MgAu on c-BN(110); r²SCAN with HSE06 band edges (remark: this method failed its lab check); n-type SBH 1.83 eV; p-type SBH 3.95 eV
ReSi/Si(110) interface, with Sc segregation; r²SCAN with HSE06 band edges (remark: this method failed its lab check); n-type SBH 0.60 eV; p-type SBH 0.51 eV
Ga4GeO8(20-1) contacted by Pt2Si(100); r²SCAN+rVV10 with HSE06 band edges (remark: this method failed a lab check: a barrier's change between two metals on one substrate); n-type SBH -0.18 eV; p-type SBH 4.43 eV
YCu2/Ge(110) interface; r²SCAN with HSE06 band edges (remark: this method failed its lab check); n-type SBH 0.40 eV; p-type SBH 0.25 eV
NbIr/Si(110) interface; r²SCAN with HSE06 band edges (remark: this method failed its lab check); n-type SBH 0.55 eV; p-type SBH 0.57 eV
Ru2Si on O-terminated diamond(111); r²SCAN with HSE06 band edges (remark: this method failed its lab check); n-type SBH 3.08 eV; p-type SBH 2.22 eV
TiNi2Ga/AlN(0001) interface; r²SCAN with HSE06 band edges (remark: this method failed its lab check); n-type SBH 2.46 eV; p-type SBH 3.14 eV
Si3Ge(112) [diamond structure (110)] contacted by Pd4Se(110); r²SCAN+rVV10 with HSE06 band edges (remark: this method failed a lab check: a barrier's change between two metals on one substrate); n-type SBH 0.47 eV; p-type SBH 0.36 eV
Pd3P/6H-SiC(0001) interface; r²SCAN with HSE06 band edges (remark: this method failed its lab check); n-type SBH 1.25 eV; p-type SBH 1.66 eV
In(101)/LiYF4(101) interface; r²SCAN+rVV10 with HSE06 band edges; n-type SBH 3.59 eV
interfacial Bi occupying the Si site in the C54-TiSi2(311)/Si(111) contact, 1.3×10¹⁴ per cm²; HSE06 (remark: an idealized interface; the same calculation in r2SCAN failed its lab check); electron barrier height 0.30 eV; valence-band Schottky barrier 0.85 eV
Hf2Si on Si(110), with segregated Ga; r²SCAN with HSE06 band edges (remark: this method failed its lab check); n-type SBH 0.48 eV; p-type SBH 0.64 eV
HfPdSn(110) contacted by Be(0001); r²SCAN+rVV10 with HSE06 band edges (remark: this method failed a lab check: a barrier's change between two metals on one substrate); n-type SBH 0.05 eV; p-type SBH 0.53 eV
GdSi2/Si(110) interface, with Sn segregation; r²SCAN with HSE06 band edges (remark: this method failed its lab check; 4f levels left out); n-type SBH 0.70 eV; p-type SBH 0.42 eV
MgCl2(0001) contacted by TiC(100); r²SCAN+rVV10 with HSE06 band edges (remark: this method failed a lab check: a barrier's change between two metals on one substrate); n-type SBH 2.10 eV; p-type SBH 4.90 eV
Pd(001)/GaN(0001) interface with Zn on the Ga site, 1.42×10¹⁴ per cm²; HSE06 (remark: the cell has a built-in field; a lone dopant may differ; an idealized interface; the same calculation in r2SCAN failed its lab check on Si and Ge); electron barrier height 1.93 eV; valence-band Schottky barrier 1.26 eV
ZnCN2(110) contacted by NbAs(103); r²SCAN+rVV10 with HSE06 band edges (remark: this method failed a lab check: a barrier's change between two metals on one substrate); n-type SBH 2.88 eV; p-type SBH 2.04 eV
C in place of Si at the interface of NiSi(101) on Si(111), 1.95×10¹⁴ per cm²; r²SCAN (remark: another sort of site lies lower; a lone dopant may differ; an idealized interface; this method failed its lab check); electron barrier height 0.59 eV; valence-band Schottky barrier 0.19 eV
HfSe2(0001) contacted by PtCoO2(0001); r²SCAN+rVV10 with HSE06 band edges (remark: this method failed a lab check: a barrier's change between two metals on one substrate); n-type SBH 0.20 eV; p-type SBH 0.80 eV
CsN3(112) contacted by Ag2F(01-11); r²SCAN+rVV10 with HSE06 band edges (remark: this method failed a lab check: a barrier's change between two metals on one substrate); n-type SBH 3.22 eV; p-type SBH 2.18 eV
Sc2Pt/Si(111) interface; r²SCAN with HSE06 band edges (remark: this method failed its lab check); n-type SBH 0.25 eV; p-type SBH 0.87 eV
ZrAg on c-BN(001); r²SCAN with HSE06 band edges (remark: this method failed its lab check); n-type SBH 3.14 eV; p-type SBH 2.64 eV
ZrSe3(001) contacted by Ni2Si(101); r²SCAN+rVV10 with HSE06 band edges (remark: this method failed a lab check: a barrier's change between two metals on one substrate); n-type SBH 0.14 eV; p-type SBH 0.80 eV
Pt3Te4/AlGaN2(0001) interface; r²SCAN with HSE06 band edges (remark: this method failed its lab check); n-type SBH 1.35 eV; p-type SBH 2.84 eV